| compound | case | theory | remark | O 1s core-level binding energy (CLBE, from the surface's pre-adsorption vacuum level, aligned to one measured peak) [eV] | O 1s core-level shift with respect to the substrate line [eV] |
|---|---|---|---|---|---|
| hydroxylated monoclinic HfO2(-111), with 2.3 terminal OH and 2.3 bridging OH per nm² | O atom (in C4H11O3Si; bonded to H and Si) of the adsorbed product of the step O-Si(OEt)3* + H2O → O-Si(OH)(OEt)2* + EtOH (earlier: Si(OEt)4 binds at O-H and loses OEt as EtOH), coverage 0.76 per nm² | HSE06 ΔSCF on r2SCAN+rVV10 geometries | its lab check passed, but had no case like this; the product may have lower forms | 536.92 | 1.72 |
| α-cristobalite SiO₂(101) surface with 4.9 single silanol groups per nm² | surface O atom (bonded to H and Si, and to Al of the adsorbate; donating an H bond to Cl; 0.3 Å above the adsorbate-free surface's top heavy atom) beside intact adsorbed [AlMe2Cl]2, surface coverage 0.61 nm⁻² | HSE06 ΔSCF on r2SCAN+rVV10 geometries | its lab check passed, but had no case like this; partly dissociated, with a bond stretched by over 18% | 539.35 | 1.39 |